First-principles data

According to transition-state theory on r2SCAN+rVV10, the reaction AsH3(g) → AsH2* + H* (dissociative adsorption) at the two atoms of the upper terrace's last dimer (bare Si and bare Si) on clean Si(001)-(2×1) surface with rebonded SB step edges (4.73 nm² slab cell) (remark: this method missed its lab check on barriers; the steps were kept buckled, though a level form with spins is lower in some methods) has a decadic logarithm of the rate per available site in 1/s, from the gas phase over the barrier, at 1 Torr and 400 °C of 4.0, a decadic logarithm of the rate per available site in 1/s, from the gas phase over the barrier, at 1 Torr and 600 °C of 3.7, a decadic logarithm of the rate per available site in 1/s, from the gas phase over the barrier, at 1 Torr and 800 °C of 3.6, a decadic logarithm of the rate per available site in 1/s, from the gas phase over the barrier, at 1 Torr and 1000 °C of 3.5, a log10 of the rate constant in s⁻¹ from the adsorbed state at 400 °C of 9.2 and a log10 of the rate constant in s⁻¹ from the adsorbed state at 600 °C of 10.1. According to r²SCAN, Nb substituting for W at the unstable stacking fault for 1/2[11-1] slip on (112) in tungsten (Im-3m, cubic) has a Bader charge of Nb at the site nearest the fault plane of 0.79 e, a shortest interatomic distance from Nb at the site adjacent to the fault plane (closest site) of 2.746 Å, a Bader charge of Nb far from the fault of 0.84 e, a nearest-neighbor distance of Nb far from the fault of 2.76 Å and a ΔV_rel at a site remote from the fault plane of 1.7 Å3. According to GGA-PBEsol, randomly distributed Mo_Ta substitutional defects in tantalum monocarbide (Fm-3m, cubic) (6% of Ta sites, equivalent to 2.9 per 100 total lattice sites) has a minimum Mo–Mo nearest-neighbor distance of 2.92 Å, a minimum Mo–Ta nearest-neighbor distance of 3.01 Å, a minimum Mo–C nearest-neighbor distance of 2.14 Å, a minimum Ta–Ta nearest-neighbor distance of 3.07 Å, a minimum Ta–C nearest-neighbor distance of 2.16 Å and a minimum C–C nearest-neighbor distance of 3.09 Å. According to HSE06 on r2SCAN geometries, an O atom (bonded to 1 In and 3 Zn; 3.38 Å from the defect) at an O vacancy (charge +2; the missing O was bonded to 2 Ga and 1 Zn; nearest metals Zn at 1.8 Å, Ga at 2.2 Å, Ga at 2.3 Å, Zn at 2.9 Å and Zn at 3.4 Å) in amorphous InGaZnO4 (remark: such values missed their lab check; a learned potential made the glass) has an electric quadrupole coupling constant C_Q of the O-17 nucleus of -2.58 MHz.